1. ZrSeSBr2 in P-1: r2SCAN+rVV10 nearest-neighbour Se–S distance 2.20 Å, nearest-neighbour Zr–S distance 2.58 Å, nearest-neighbour Zr–Br distance 2.71 Å
2. monoclinic V2SiTe4 in No. 14: r2SCAN+rVV10 electric field gradient (EFG) Vzz at silicon nuclei -5.22 ×10²¹ V/m², EFG asymmetry parameter η at the Si site 0.57
3. monoclinic Ti4Cu2In5 in No. 10: r²SCAN elastic constant C11 171 GPa, elastic constant C12 61.7 GPa, elastic constant C13 58.4 GPa, elastic constant C22 170 GPa, elastic constant C23 65.9 GPa, elastic constant C33 186 GPa
4. triclinic NaSn(C2O4)F·H2O in No. 2: r2SCAN+rVV10 E_form -1.51 eV/atom
5. monoclinic BaSeO3 in No. 11: r²SCAN bulk modulus K 50 GPa
6. AuSc4Se3 in P2/c: r²SCAN Fermi-level DOS including spin-orbit effects 0.54 per eV per atom
7. C11H10ClN3O in P-1: r2SCAN+rVV10 m*h (20° off [1−11]) 14 m0, m*h (18° off [110]) 36 m0
8. monoclinic ZnMo6Te6 in No. 5: r2SCAN+rVV10 Te 5p electron count per atom (filled states) 4.4, Te 5p-band center vs. EF (occupied states) -3.54 eV